We ran r²SCAN on ZnMnCrS4 in Imma and found that its magnetic moment per atom is 1.00 μ_B/atom. We ran r2SCAN+U on cubic CeNpO6Tl2 in Fm-3m, no. 225 and found that its magnetic moment per atom is 0.00 μ_B/atom. We ran r²SCAN on monoclinic CeLaN4Y2 in P2/m, no. 10 and found that its magnetic moment per atom is 0.00 μ_B/atom. We ran r2SCAN+rVV10 on trigonal Cl9Cs3CuHg2 in P-3m1, no. 164 and found that its magnetic moment per atom is 0.00 μ_B/atom. We ran r2SCAN+U+rVV10 on monoclinic CaI5MnRb in C2/c, no. 15 and found that its magnetic moment per atom is 0.00 μ_B/atom. We ran r2SCAN+U on Ba2MnGe2O7 in P-421m and found that its magnetic moment per atom is 0.00 μ_B/atom. We ran r²SCAN on tetragonal As2MnNi7 in I4/mmm, no. 139 and found that its magnetic moment per atom is 0.00 μ_B/atom. We ran r²SCAN on tetragonal CuMnRh6 in P4/mmm, no. 123 and found that its magnetic moment per atom is 0.00 μ_B/atom. We ran r²SCAN on monoclinic MgScY3 in C2/m, no. 12 and found that its magnetic moment per atom is 0.00 μ_B/atom. When monoclinic Cu2MnPd8 in C2/m, no. 12 is calculated with r²SCAN, the magnetic moment per atom is 0.00 μ_B/atom. We ran r²SCAN on tetragonal AcB12Ce in P4/mmm, no. 123 and found that its magnetic moment per atom is 0.00 μ_B/atom. We ran r2SCAN+U on TlAc2CoO6 in P4mm and found that its magnetic moment per atom is 0.00 μ_B/atom. We ran r2SCAN+rVV10 on triclinic C16H12Br2CuN4 in P-1, no. 2 and found that its magnetic moment per atom is 0.00 μ_B/atom. We ran r2SCAN+rVV10 on TlAgPuBr6 in P-31c and found that its magnetic moment per atom is 0.44 μ_B/atom. We ran r²SCAN on La3MgZn2 in P4/mmm and found that its magnetic moment per atom is 0.00 μ_B/atom. When monoclinic K2RbS4U in P2/m, no. 10 is calculated with r2SCAN+rVV10, the magnetic moment per atom is 0.00 μ_B/atom.